cubic cesium potassium rhodium chloride Cs2KRhCl6(110) slab (Fm-3m), 14.9 Å film
functional: HISS+SOC
computed band gap: 3.9 eV

Al2Se5 (C2/m), sheet, 1 layer
functional: r2SCAN+D3(BJ)
computed band gap: 1.8 eV

tetragonal SrPtAgGa2 intermetallic (P4/nmm)
functional: HSE06 hybrid DFT
computed band gap: 0.0 eV

monoclinic InSbSe (Pm)
functional: HISS
computed band gap: 1.6 eV

hexagonal Sc4C2SbTe(11-20) slab (P-6m2), 3.4 Å film
functional: HSE06 hybrid DFT
computed band gap: 0.0 eV

Ti4C2O (C2/m), (001) surface, 4.6 Å film
functional: r2SCAN+D3(BJ)
computed band gap: 0.0 eV

monoclinic Bi3SbTe2(010) slab (C2/c), 7.0 Å film
functional: HSE06 hybrid DFT
computed band gap: 0.0 eV

orthorhombic K2AgAuZrS4 (C222)
functional: r2SCAN50
computed band gap: 4.9 eV

TaPtS2Se2 (Cm), sheet, 1 layer
functional: rVV10
computed band gap: 0.0 eV

orthorhombic ZrAu3 intermetallic (Pmmn), (100) surface plane, 9.6 Å film
functional: HSE06 hybrid DFT
computed band gap: 0.0 eV

tetragonal Ti5Ru3 intermetallic (P4/mmm), (110) surface plane, 10.8 Å film
functional: DFT (PBEsol)
computed band gap: 0.0 eV

YScAgCu intermetallic, thin (110)-oriented layer, about 10 Å thick, with Lu for the outermost Y
functional: HSE12
computed band gap: 0.0 eV